DFT results

r2SCAN+rVV10 shifted to the HSE06 gap run on C₁₀H₆CuN₆O₈ (P-1) finished: refractive index at long wavelengths = 1.73, electronic permittivity = 3.00, refractive index at 589 nm = 1.76, birefringence at long wavelengths = 0.276, birefringence at 589 nm = 0.296, Abbe number = 31
r2SCAN+rVV10 run on Sr₂In₂Bi₃ (C2/m) finished: band centre from the Fermi level (filled shells, Bi 6p) = -2.39 eV